With optB88-vdW//rev-vdW-DF2, we obtain for the dissociation of adsorbed CHCHCHCHCC into adsorbed CCHCHCHCC and H on Mo(111) (remark: the same calculation in rev-vdW-DF2 missed its lab check) an activation energy (Ea) relative to the adsorbed reactant state of 0.28 eV.
Calculations on the dissociation of adsorbed CH3N(CH2)NH2 into adsorbed CH3N(CH)NH2 and H on Ru(0001) with rev-vdW-DF2 (remark: this method missed its lab check) yield an activation energy (Ea) relative to the adsorbed reactant state of 0.49 eV.
Calculations on the reaction Ta((CH3)3CN)(N(CH3)2)3* → Ta((CH3)3CN)(N(CH3)2)2* + N(CH3)2* on Al-terminated Al3Ta(110) with optB88-vdW//rev-vdW-DF2 (remark: the same calculation in rev-vdW-DF2 missed its lab check) yield an activation energy (Ea) relative to the adsorbed reactant state of 0.63 eV and an ETS − E(gas-phase reactant) of -2.07 eV.
With RPBE//rev-vdW-DF2, we obtain for the reaction Ta(HF)N* → TaN* + HF* on N-terminated ε-TaN(10-11) (remark: a reactant or product has no intact minimum) an activation energy (Ea) relative to the adsorbed reactant state of 0.26 eV.
With RPBE//rev-vdW-DF2, we obtain for the CH3CH* ⟶ CH2CH* + H* dissociation on the mixed Ru/Si-terminated (110) facet of RuSi (CsCl type) an activation energy (Ea) relative to the adsorbed reactant state of 0.54 eV.
Calculations on the dissociation of adsorbed CH3CH2C(O)CHCHC into adsorbed CH3CHC(O)CHCHC and H on Rh(211) with rev-vdW-DF2 (remark: this method missed its lab check) yield an activation energy (Ea) relative to the adsorbed reactant state of 0.45 eV.
With optB88-vdW//rev-vdW-DF2, we obtain for surface decomposition of SiBr2N(CH3)2* to SiBrN(CH3)2* + Br* on the Si termination of TaSi2(10-12) (remark: the same calculation in rev-vdW-DF2 missed its lab check) an activation energy (Ea) relative to the adsorbed reactant state of 0.39 eV.
With rev-vdW-DF2, we obtain for the dissociation of adsorbed Ir(C2H5)(CO)3 into adsorbed Ir(C2H4)(CO)3 and H on Ir(111) (remark: this method missed its lab check; a ligand is bound by another atom than usual; only an estimate, as no saddle converged; further bonds break past the saddle) an activation energy (Ea) relative to the adsorbed reactant state of 0.38 eV.
With rev-vdW-DF2, we obtain for the reaction SiH4* → SiH3* + H* on Ni-terminated δ-Ni2Si(100) (axes b < a < c) precovered with 1.9 (EtCp) per nm² (slab area 1.57 × 10⁻¹⁴ cm² per cell) (remark: this method missed its lab check on clean surfaces' barriers; it may split as it lands; the top lies below the separated reactants or products) an activation energy (Ea) relative to the adsorbed reactant state of 0.04 eV.
Calculations on the reaction MoH* → Mo* + H* on Si-terminated Mo3Si(110) with r²SCAN+rVV10//rev-vdW-DF2 (remark: the same calculation in rev-vdW-DF2 missed its lab check) yield an activation energy (Ea) relative to the adsorbed reactant state of 0.50 eV.
Calculations on the CHOH* → COH* + H* step on the Si-terminated RhSi(011) slab (MnP prototype, axes b < a < c) with optB88-vdW//rev-vdW-DF2 (remark: the same calculation in rev-vdW-DF2 missed its lab check) yield an activation energy (Ea) relative to the adsorbed reactant state of 1.48 eV.
With optB88-vdW//rev-vdW-DF2, we obtain for the reaction SiBr3CH3* → SiBr3* + CH3* on Si-terminated C49-TiSi2(021) (axes a < c < b) (remark: the same calculation in rev-vdW-DF2 missed its lab check) an activation energy (Ea) relative to the adsorbed reactant state of 1.71 eV and an ETS − E(gas-phase reactant) of 1.15 eV.
With rev-vdW-DF2, we obtain for the reaction MoNF* → MoF* + N* on Mo/N-terminated β-Mo2N(001) (remark: this method missed its lab check; the surface itself rearranges) an activation energy (Ea) relative to the adsorbed reactant state of 0.98 eV.
With RPBE//rev-vdW-DF2, we obtain for the reaction AlFI2* → AlI2* + F* on Al/Co-terminated CoAl(110) (remark: an adsorbate has partly split; the barrier may be too low, as DFT didn't follow the whole path) an activation energy (Ea) relative to the adsorbed reactant state of 1.88 eV.
With optB88-vdW//rev-vdW-DF2, we obtain for the reaction SiCl2CH3* → CH3* + SiCl2* on Si-terminated CoSi2(111) (remark: the same calculation in rev-vdW-DF2 missed its lab check) an activation energy (Ea) relative to the adsorbed reactant state of 0.95 eV.
With r²SCAN+rVV10//rev-vdW-DF2, we obtain for the dissociation of adsorbed C2H6 into adsorbed C2H5 and H on Cu(111) (remark: the same calculation in rev-vdW-DF2 missed its lab check) an activation energy (Ea) relative to the adsorbed reactant state of 1.37 eV and an ETS − E(gas-phase reactant) of 1.09 eV.
With optB88-vdW//rev-vdW-DF2, we obtain for CFCCHC(CF2)O* → CF2CCHCCF* + O* on the Al-terminated θ-CuAl2(001) surface (remark: the same calculation in rev-vdW-DF2 missed its lab check) an activation energy (Ea) relative to the adsorbed reactant state of 1.09 eV.
Calculations on the surface reaction Ti(CH3C(CH2)CH3)F3(ads) → TiF3(ads) + CH3C(CH2)CH3(ads) on Al-terminated γ-TiAl(110) with optB88-vdW//rev-vdW-DF2 (remark: the same calculation in rev-vdW-DF2 missed its lab check) yield an activation energy (Ea) relative to the adsorbed reactant state of 0.81 eV.
Calculations on the reaction Al(C2H5)Cl2* → AlCl2* + C2H5* on Al/Rh-terminated RhAl(110) with optB88-vdW//rev-vdW-DF2 (remark: the same calculation in rev-vdW-DF2 missed its lab check) yield an activation energy (Ea) relative to the adsorbed reactant state of 0.38 eV and an ETS − E(gas-phase reactant) of -1.55 eV.
Calculations on scission of PH2* into PH* and H* on the (011) face of PtSi terminated by Si (axes b < a < c) with optB88-vdW//rev-vdW-DF2 (remark: the same calculation in rev-vdW-DF2 missed its lab check; the barrier may be too low, as DFT didn't follow the whole path) yield an activation energy (Ea) relative to the adsorbed reactant state of 0.89 eV.
Calculations on cleavage of hydrogen from surface-bound Si3H8, with SiH3SiHSiH3 and H both staying adsorbed, on tetragonal WSi2(112) terminated by silicon with optB88-vdW//rev-vdW-DF2 (remark: the same calculation in rev-vdW-DF2 missed its lab check) yield an activation energy (Ea) relative to the adsorbed reactant state of 0.39 eV and an ETS − E(gas-phase reactant) of -0.24 eV.
With RPBE//rev-vdW-DF2, we obtain for the surface reaction Al(Me-amd)(C2H5)(ads) → Al(Me-amd)(ads) + C2H5(ads) on IrAl(110) (Al/Ir termination) (Me-amd: N,N'-dimethylacetamidinate) (remark: an earlier saddle may be higher; the top lies below the separated reactants or products) an activation energy (Ea) relative to the adsorbed reactant state of -0.13 eV.
Calculations on the splitting of Ti(CH3)F3* into TiF3* and CH3* on the Al3Ti(110) surface with aluminum as the outermost layer with r²SCAN+rVV10//rev-vdW-DF2 (remark: the same calculation in rev-vdW-DF2 missed its lab check) yield an activation energy (Ea) relative to the adsorbed reactant state of 0.92 eV.